formula, space group, functional, result
BaSrHfZrO6, I-4, PBE, a-axis lattice constant 5.870 Å; lattice constant c 8.411 Å
AlScIn2N4, #6, PBEsol, a-axis lattice constant 5.850 Å; unit-cell edge length b 3.380 Å; lattice constant c 5.923 Å; β (conventional cell) 109.9 degrees